First-principles data

Crystal; Space group; Theory; Result
GaB3N4; P-43m; DFT-LDA; m_e* 0.51 m₀
RhPdZnGe; P4mm, #99; r2SCAN+D3(BJ)-ATM; "density of states N(E) averaged over approximately E_F ± 0.2 eV 0.480 states/eV per atom; mean magnitude of the group velocity on the Fermi surface 4.119 10⁵ m/s; Drude plasma energy ħω_p averaged over directions 4.632 eV; ab-plane unscreened plasma frequency 5.083 eV; c-axis Drude plasma frequency 3.562 eV; orientationally averaged ρλ figure of merit 12.51 10⁻¹⁶ Ω m²"